Calculated properties

## N(Si)2 dangling-bond defect near the Si(001)/Si2N2O interface, 3.2 Å into the amorphous Si2N2O from interface 2, total charge 0, reaction: N• + H2 → N-H + H
LC-ωPBE results
remark: one path at one site in one model; only one step of a longer route, starting from an intermediate; not checked against measurements
E_FS − E(DB⁰) − E(H2, gas): -0.49 eV